Simulation summary

## MgMnGe (P4/nmm), (0 0 1) slab, top layer Mg, then Ge
DFT-r2SCAN results
work function: 3.46 eV

## Bi3TiO7 (C2221), (1 1 1) slab, top layer O, then O and Bi2O
DFT-r2SCAN results
work function: 5.84 eV

## Sm5Ir2 (C2/c), (100) surface, ending in Sm over Ir
DFT-r2SCAN results
work function: 2.70 eV

## Y5Ga3 (C2/m), (1 1 0) slab, top layer Y, then Y and Y
DFT-r2SCAN results
work function: 3.06 eV

## TaSe5 (Cmcm), (0 2 1) slab, top layer Se, then Se and Se
r2SCAN+rVV10 results
work function: 4.70 eV

## Sr4Ir6O19 (I23), (1 1 0) slab, top layer Ir, then SrO2
DFT-r2SCAN results
work function: 5.00 eV

## Y2Mn2B2C (C2/m), (100) surface, ending in half a plane of Y over B
DFT-r2SCAN results
work function: 3.35 eV

## Sr5Si3 (I4/mcm), (112) surface, ending in 2 Sr over Sr
DFT-r2SCAN results
work function: 2.33 eV

## ZrVGe (I4/mmm), (1 0 1) slab, top layer a half layer of V, then Zr
DFT-r2SCAN results
work function: 3.33 eV

## YZrAs (I4/mmm), (0 0 1) slab, top layer Y, then As
DFT-r2SCAN results
work function: 2.59 eV

## YZnGa (P63/mmc), (0001) slab, top layer ZnGa, then Y
DFT-r2SCAN results
work function: 4.37 eV

## GdZnIn (P63/mmc), (10-12) surface, ending in ZnIn over 2 Gd
DFT-r2SCAN results
work function: 3.66 eV